DFT results

At the HSE06 level, monoclinic InZnAgS₃ (Cm) shows a mean distance from the In site to its 4 nearest neighbours of 2.476 Å.
According to r2SCAN, monoclinic InCuBeSe₃ (Cm) has a mean distance from the In site to its 4 nearest neighbours of 2.603 Å.
At the r2SCAN level, SrIn2O4 (P21) shows a mean distance from the In site to its 4 nearest neighbours of 2.110 Å.
According to r2SCAN, monoclinic InB₃Sb₂As₂ (Cm) has a mean distance from the In site to its 4 nearest neighbours of 2.686 Å.
At the HSE06 level, monoclinic InAgMgTe₃ (Cm) shows a mean distance from the In site to its 4 nearest neighbours of 2.817 Å.
At the r2SCAN+D3(BJ) level, monoclinic In₂S₃ (C2/m) shows a mean distance from the In site to its 4 nearest neighbours of 2.471 Å.
According to rVV10, monoclinic In₂NiS₄ (C2/m) has a mean distance from the In site to its 4 nearest neighbours of 2.512 Å.
At the HSE06 level, monoclinic ordered In₀.₂₅Al₀.₇₅P₀.₇₅As₀.₂₅ (Pm) shows a mean distance from the In site to its 4 nearest neighbours of 2.544 Å.
At the PBEsol level, monoclinic InGa₂B₂P₅ (Cm) shows a mean distance from the In site to its 4 nearest neighbours of 2.474 Å.
At the r2SCAN level, monoclinic InCsSe₂ (C2/c) shows a mean distance from the In site to its 4 nearest neighbours of 2.608 Å.